Simulation summary

Si (elemental silicon), vanadium at an interstitial site by hybrid DFT (HSE06) (remark: a lower state may be missing; this method missed its lab check) → highest stable charge 2 e, lowest stable charge 0.00 e
HfZrO4 [Cmmm], interstitial Zn by r²SCAN with HSE06 band edges (remark: a lower state may be missing; a further charge may be stable) → highest stable charge 2 e, lowest stable charge 0.00 e
cubic aluminum monophosphide, arsenic at an interstitial site by hybrid DFT (HSE06) (remark: a lower state may be missing; the guest may have taken a host atom's site; this method missed its lab check) → highest stable charge 3 e
cubic cadmium monosulfide [#216], substitutional sodium impurity at the cadmium site by r²SCAN with HSE06 band edges (remark: this method missed its lab check) → highest stable charge 1 e, lowest stable charge -1 e
InSb (indium monoantimonide), substitutional magnesium impurity at the indium site by DD-RSH-CAM (remark: this method missed its lab check) → highest stable charge 0.00 e, lowest stable charge -1 e
zinc-blende InAs [F-43m], C on In's site by DD-RSH-CAM (remark: a further charge may be stable; this method missed its lab check) → highest stable charge 1 e, lowest stable charge 0.00 e
freestanding 2H-phase MoS₂ monolayer with one Mo atom replaced by Nb under 4% in-plane biaxial tension by dielectric-dependent range-separated hybrid r²SCAN (remark: a charge is only barely stable) → highest stable charge 1 e, lowest stable charge -1 e
InN (indium mononitride), substitutional chlorine impurity at the nitrogen site by DD-RSH-CAM (remark: a further charge may be stable; this method missed its lab check) → highest stable charge 2 e, lowest stable charge 0.00 e
AlAs (aluminium arsenide), substitutional titanium impurity at the aluminum site by hybrid DFT (HSE06) (remark: this method missed its lab check) → highest stable charge 1 e, lowest stable charge -1 e
cubic SrTiO3 [Pm-3m], interstitial F by DD-RSH-CAM (remark: a lower state may be missing; this method missed its lab check) → highest stable charge 1 e, lowest stable charge -1 e
cubic diindium trioxide, substitutional selenium impurity at the oxygen site by r²SCAN with HSE06 band edges (remark: a further charge may be stable; the carriers may be the host's own; a charge may not be stable) → highest stable charge 6 e
AlN (aluminium nitride), substitutional silicon impurity at the nitrogen site by hybrid DFT (HSE06) (remark: a further charge may be stable; not checked against measurements) → highest stable charge 5 e, lowest stable charge -1 e
rhombohedral germanium(II) telluride, substitutional nitrogen impurity at the tellurium site by hybrid DFT (HSE06) (remark: this method missed its lab check) → highest stable charge 0.00 e, lowest stable charge -1 e
B4C [Cm], F on C's site, on the 2a site with 4 B neighbours at a mean 1.56 Å by hybrid DFT (HSE06) → highest stable charge 1 e, lowest stable charge -1 e
2H-WSe2 [P63/mmc], interstitial Au by r²SCAN+rVV10 with HSE06 band edges (remark: a lower state may be missing) → highest stable charge 1 e, lowest stable charge -1 e
rutile magnesium difluoride [#136], substitutional germanium impurity at the magnesium site by r²SCAN with HSE06 band edges → highest stable charge 2 e, lowest stable charge -1 e
Si2CN4 [Aea2], Cl on N's site, on the 8b site with 1 C neighbours at a mean 1.21 Å by hybrid DFT (HSE06) (remark: a further charge may be stable) → highest stable charge 2 e, lowest stable charge 0.00 e
H adsorbed on a freestanding phosphorene monolayer by hybrid DFT (HSE06) → highest stable charge 1 e, lowest stable charge -1 e
ferroelectric orthorhombic zirconium(IV) oxide, substitutional phosphorus impurity at the zirconium site by r²SCAN with HSE06 band edges (remark: this method missed its lab check) → highest stable charge 1 e, lowest stable charge -1 e
ordered In₀.₁₂₅Al₀.₈₇₅N [#8], substitutional cobalt impurity at the aluminum site, ordered alloy, Wyckoff position 4b, coordinated by 4 N at an average distance of 1.89 Å by r²SCAN with HSE06 band edges (remark: this method missed its lab check) → highest stable charge 2 e, lowest stable charge -1 e
zinc-blende InP [F-43m], interstitial Mn by r²SCAN+rVV10 with HSE06 band edges (remark: a lower state may be missing; a further charge may be stable) → highest stable charge 2 e, lowest stable charge 0.00 e
ZnTe (zinc telluride), substitutional sodium impurity at the zinc site by r²SCAN+rVV10 with HSE06 band edges (remark: this method missed its lab check) → highest stable charge 0.00 e, lowest stable charge -1 e
Ge (germanium), substitutional chlorine atom by r²SCAN with HSE06 band edges (remark: a further charge may be stable; this method missed its lab check) → highest stable charge 1 e, lowest stable charge -1 e
cubic diamond (carbon), sodium at an interstitial site by hybrid DFT (HSE06) (remark: the carriers may be the host's own; a lower state may be missing; a further charge may be stable; this method missed its lab check) → highest stable charge 1 e, lowest stable charge 0.00 e
4H-carborundum, substitutional titanium impurity at the carbon site, site 2b, first coordination shell 4 × Si, average site–Si distance 1.88 Å by hybrid DFT (HSE06) (remark: a charge may not be stable; this method missed its lab check) → highest stable charge 3 e
GaP (gallium monophosphide), substitutional chromium impurity at the gallium site by r²SCAN with HSE06 band edges (remark: this method missed its lab check) → highest stable charge 1 e
MgO (magnesium monoxide), substitutional carbon impurity at the oxygen site by hybrid DFT (HSE06) (remark: a charge may not be stable; the carriers may be the host's own; a further charge may be stable) → highest stable charge 6 e
alpha-gallium sesquioxide, substitutional bismuth impurity at the gallium site by r²SCAN with HSE06 band edges (remark: a further charge may be stable) → highest stable charge 2 e, lowest stable charge 0.00 e
monoclinic As2Se3 [P21/c], Ge on Se's site, on the 4e site with 2 As neighbours at a mean 2.43 Å by hybrid DFT (HSE06) → highest stable charge 2 e, lowest stable charge -2 e
WO₃ (tungstia) [#14], zinc at an interstitial site by DD-RSH-CAM (remark: a lower state may be missing; a further charge may be stable; this method missed its lab check) → highest stable charge 2 e, lowest stable charge 0.00 e
α-dibismuth tritelluride, hydrogen at an interstitial site by hybrid DFT (HSE06) (remark: a lower state may be missing; this method missed its lab check) → highest stable charge 1 e, lowest stable charge -1 e
zinc-blende Ge₀.₅Si₀.₅, substitutional beryllium impurity at the silicon site by hybrid DFT (HSE06) (remark: a further charge may be stable) → highest stable charge 0.00 e, lowest stable charge -2 e